{"formula": "freestanding Hf₀.₅Zr₀.₅O₂ membrane with (111) faces and 6 cation layers, derived from the monoclinic P21/c polymorph", "case": "Hf and Zr in alternate planes, bare, doped with 2 N for O and 1 O vacancy per 49 Å² cell, dopants in the second cation layer", "xc": "LDA on r2SCAN+rVV10 geometries", "remark": "the same calculation in r2SCAN+rVV10 missed its lab check; includes a lasting rearrangement of the host", "segregation energy relative to dopants at the film center (negative when segregation is favored) [eV per N]": -0.360}